AsINa6O5 (F-43m) by r2SCAN -> nearest-neighbour bond length d(As–O) 1.70 Å, nearest-neighbour bond length d(Na–O) 2.25 Å, nearest-neighbour bond length d(Na–I) 3.40 Å
Au2F8KRb (I-4) by r2SCAN -> nearest-neighbour bond length d(Au–F) 1.93 Å, nearest-neighbour bond length d(K–F) 2.68 Å, nearest-neighbour bond length d(Rb–F) 2.89 Å
CoCuZnZr2 (P21/m) by r2SCAN -> nearest-neighbour bond length d(Co–Zn) 2.46 Å, nearest-neighbour bond length d(Cu–Zn) 2.48 Å, nearest-neighbour bond length d(Zr–Co) 2.59 Å
I2SiY2 (R-3m) by r²SCAN+rVV10 -> nearest-neighbour bond length d(Y–Si) 2.88 Å, nearest-neighbour bond length d(Y–I) 3.15 Å